Calculated properties

Within r2SCAN, Ag2CaGeS4 (P-42m) (temperature: 600, carriers: electrons, doping: 19) is found to have an electron mobility μ_e at 600 K along the second-highest-mobility axis (AMSET) of 31 cm² V⁻¹ s⁻¹, a polar optical phonon (POP) fraction of intrinsic electron scattering at 600 K of 87 %, a 1/τ_POP (electrons, pure crystal, 600 K) of 125.3 per ps, an electron mobility at n = 10¹⁹ cm⁻³ and 600 K (AMSET) of 26 cm² V⁻¹ s⁻¹, an n-type electrical conductivity from AMSET at a carrier density of 10¹⁹ cm⁻³ and T = 600 K of 42 S/cm and a maximum n-type power factor along the best axis at 600 K (AMSET) of 6.5 μW/(cm K²). zinc-blende beryllium polonide was studied in r2SCAN, without spin-orbit coupling, over all directions, where its conduction-band effective mass equals 0.37 m_0. ordered Cd0.75Zn0.25Te (I-42m) was studied in HSE06+D3, where its theoretical direct band gap equals 1.83 eV, its theoretical band gap in the presence of spin-orbit coupling equals 1.52 eV, its density ρ equals 5.95 g cm⁻³ and its energy relative to competing phases equals 2 meV/atom. AgSCN (R3m) was studied in HSE06, where its E_f equals 0.22 eV per atom. In experiments on AgSCN (C2/c), the formation enthalpy is 21 kcal/mol. N8Y5Zr3 (R-3m) was studied in r2SCAN, where its r2SCAN square-wire resistivity ρ (w = 8 nm, T = 300 K, any SOC correction included) equals 34.0 micro-ohm cm, its Drude relaxation time at 300 K (r2SCAN, with any spin-orbit correction) equals 10.5 fs, its ρ_ph(77 K) from Ziman's formula (r2SCAN, with any SOC correction) equals 0.88 micro-ohm cm, its unscreened plasma frequency (r2SCAN, spin-orbit corrected where applicable) equals 5.56 eV, its temperature coefficient of the phonon-limited resistivity at 300 K equals 0.469 % per K and its maximum-to-minimum directional resistivity ratio from r2SCAN with any spin-orbit coupling correction equals 1.02. CuTe3Y4 (Cmmm) was studied in r2SCAN, where its cell volume per atom equals 28.1 Å3/atom. C2CrTi (R-3m) was studied in r2SCAN, where its density ρ equals 5.45 g cm⁻³, its energy relative to competing phases equals 66 meV/atom, its cohesive energy E_c equals 6.27 eV per atom and its Fermi-level density of states equals 0.49 per eV per atom. a (0001)-oriented ErFe6Ge6 surface (P6/mmm) was studied in r2SCAN, where its specific surface energy equals 1.43 J/m2. ordered Hg0.2Cd0.8S (I-4m2) was studied in Boltzmann equation in r2SCAN, where its κ_L,max/κ_L,min at 300 K (r2SCAN, BTE) equals 2.26, its lowest principal lattice thermal conductivity at 300 K from the phonon Boltzmann equation with r2SCAN force constants equals 1.27 W/mK, its mean relative phonon linewidth at 300 K (r2SCAN) equals 2.2 % and its isotropic average of the lattice thermal conductivity tensor at 300 K (Boltzmann transport, r2SCAN meta-GGA) equals 2.33 W/mK. As3NiV2 (C2/m) was studied in r2SCAN, where its shear elastic modulus equals 75 GPa and its modulus of elasticity equals 184 GPa. a (010)-oriented Al9CaMn3 surface (C2/m) was studied in r2SCAN, where its specific surface energy equals 1.28 J/m2. Within phonons alone in PBEsol, at 300 K, Bi4In4K3 (C2/m) is found to have a 300 K mean free path of conduction electrons of 3.0 nm. Within Boltzmann equation in PET-MAD, on a structure that the potential relaxed and DFT didn't, BaNb4O10 (C2) (temperature: 300) is found to have a MLIP-BTE ⟨κ_lat⟩ at 300 K of 4.16 W/mK, a maximum directional lattice thermal conductivity κ_lat at T = 300 K (BTE with MLIP force constants) of 8.02 W/mK, a κ_L along the lowest-κ direction at 300 K (MLIP, BTE) of 1.85 W/mK, a lattice thermal conductivity anisotropy ratio κ_max/κ_min at 300 K (BTE, machine-learned potential) of 4.33, a Tr(κ_L)/3 of the isotope-pure crystal at 300 K from the phonon Boltzmann equation with an ML interatomic potential of 4.16 W/mK and an average phonon linewidth-to-frequency ratio at 300 K from the Boltzmann transport equation with a machine-learned interatomic potential of 3.45 %. Ti4AlC3 (P63/mmc) was studied in r2SCAN, where its shear elastic modulus equals 150 GPa and its modulus of elasticity equals 353 GPa. Within r2SCAN, a (0001)-oriented NaSc3Se4 surface (R-3m) is found to have a vacuum work function of 1.46 eV. Within G0W0 with the Bethe-Salpeter equation (from r2SCAN), O8SSb2Te (P-1) (remark: estimated for the indirect exciton, with the direct one at 4.92 eV) is found to have a theoretical optical gap E_opt from G_0W_0 plus the Bethe-Salpeter equation of 4.70 eV.